compound  system  functional  remark  result
low-density a-SiO$_2$  one CH4 molecule, saddle-point configuration at one amorphous cell's Si9O9 ring bottleneck, nearest atom 2.6 Å from the center in the gas-free matrix, minimum penetrant–matrix distance H–O 2.38 Å  r2SCAN+rVV10  the glass is a bond-switching model  harmonic wavenumber of the guest with the glass held still (13th highest mode) 110 cm-1
porous carbon-doped oxide (SiCOH) with a methyl-to-silicon ratio of 2:3 (Si$_{27}$C$_{18}$O$_{45}$H$_{54}$ supercell)  one Xe atom, static, min.-energy site, 1 cell, d(center–nearest atom) = 2.95 Å in pristine glass, min. contact d(Xe···H) = 3.23 Å  r2SCAN+rVV10  the glass is a bond-switching model  harmonic wavenumber of the guest with the glass held still (highest mode) 40 cm-1; harmonic wavenumber of the guest with the glass held still (2nd highest mode) 30 cm-1; harmonic wavenumber of the guest with the glass held still (3rd highest mode) 20 cm-1